First-principles data

When Cs3Li2CuSeS2 in Pmmn is calculated with rev-vdW-DF2, the theoretical density is 4.42 g/cm^3 and the signed distance to the hull of all other phases (positive above) is 54 meV atom⁻¹.
We ran r²SCAN on Zr$_{7}$Pb$_{2}$C$_{6}$ in P$\bar{3}$m1 and found that its theoretical density is 7.84 g/cm^3, its signed distance to the hull of all other phases (positive above) is 45 meV atom⁻¹, its atomization energy per atom is 6.93 eV per atom and its Fermi-level density of states is 0.23 per eV per atom.